DFT results

Within r2SCAN, a nearest-neighbor H_i–H_i pair in zircon-type hafnium(IV) silicate (ground-state structure at each charge state q) (remark: the pair may not be bound; not checked against measurements) is found to have a minimum principal component of the elastic dipole tensor, charge state +2, Fermi level at the valence band maximum (positive for expansion) of -0.2 eV, a second-largest principal value of the elastic dipole tensor Pij at q = +2 with the Fermi level at the valence band edge (positive sign for expansion) of 6.4 eV and a P1 in the +2 charge state for EF = Ev (elastic dipole principal values ordered P1 ≥ P2 ≥ P3, positive for dilatation of the crystal) of 12.5 eV.
AsH3 on fluorinated monoclinic ZrO2(-111) with 18.0 F/nm² (molecular adsorption, coverage 0.75 nm⁻²) was studied in RPBE-D3//r2SCAN+rVV10 (remark: not checked against measurements; the surface is metastable, as it has a lower form; a bond of the surface opens), where its binding energy to the surface (negative if bound) equals -0.34 eV.
Within r2SCAN, an O atom (neighbours Ga at 1.87 Å (which has 4 O), Ga at 1.87 Å (4 O), Ga at 1.92 Å (3 O); 3.24 Å from the defect) at an O vacancy (charge +1; the missing O was bonded to 3 Ga; nearest metals Ga at 1.7 Å, Ga at 2.7 Å, Ga at 2.7 Å, Ga at 3.2 Å and Ga at 3.3 Å) in amorphous indium-gallium oxide (1:5 In:Ga) (remark: a learned potential made the glass; this form is never the stable one in HSE06) is found to have a site-projected s spin magnetisation (PAW sphere) of 0.007 electrons and a p-projected spin density integrated over the atomic PAW sphere of 0.038 electrons.
Within LAK ΔSCF on r2SCAN geometries, an In atom (with a share of the trapped electrons; neighbours O at 2.23, 2.25, 2.28 and 2.30 Å; nearest metal Zn at 3.10 Å; 1.66 Å from the defect) at an O vacancy holding one H (charge -1; as H on metal; the missing O was bonded to 3 In and 1 Zn; nearest metals In at 1.7 Å, In at 2.1 Å, In at 2.5 Å, In at 2.7 Å and Zn at 3.7 Å) in amorphous In-Ga-Zn-O (In:Ga:Zn = 3:1:2) (remark: not checked against measurements; a learned potential made the glass; it may ionize in a larger cell; metals trap two of the electrons, and in HSE06 such forms are almost never as stable as charge +1; without the cell's charged background, about 0.2 eV higher per unit of positive charge) is found to have an EB(In 3d) − ⟨EB(In 3d, defect-free film)⟩ of -0.42 eV.